compound & space group & case & method & result \\
\hline
TiV$_2$W & Immm & - & r2SCAN & volume 15 Å³ per atom \\
MnFe$_2$MgN & P4/mmm & +1% biaxial strain in the (001) plane & LDA & density of states within about 0.2 eV of the Fermi level 0.929 states/eV per atom; spin polarisation near the Fermi level -8.59 %; largest spin moment on one atom 1.263 μB \\
NbMo$_3$Co$_3$ & P-6m2 & -1.5% uniaxial strain along [11-20] & PET-OMat-S (machine-learned potential) & volume 14 Å³ per atom \\
In$_3$S$_4$ & Cmmm & - & BEEF-vdW & density of states within about 0.2 eV of the Fermi level 0.146 states/eV per atom \\
ZrPd2Cu & I4/mmm & - & MS2 & density of states within about 0.2 eV of the Fermi level 0.392 states/eV per atom; mean Fermi velocity 5.168 10⁵ m/s \\
TaTi3C2V2 & Pmm2 & - & PBEsol & density of states within about 0.2 eV of the Fermi level 0.959 states/eV per atom \\
Cd$_3$Zn & Fm-3m & - & HSE06 & calculated band gap 0.0 eV \\
CuSbTe$_2$ & Amm2 & - & r2SCAN & energy of formation 0.0 eV per atom \\
NbZrW$_2$C$_4$ & Imma & Imma order with 46% unlike pairs & MACE-MPA-0 (machine-learned potential) & energy relative to the P2/m order 3.026 meV/atom \\
Sr$_2$SbI & R-3m & - & HSE06 & mean electron mass 0.39 electron masses \\
Fe$_5$Pb & P4/mmm & spins ferromagnetic & HSE06 & net moment 2.4 μB per atom \\
C$_{10}$H$_{10}$Br$_2$CdN$_6$O$_2$ & P-1 & - & DD-r2SCANH & calculated smallest direct gap 4.849 eV \\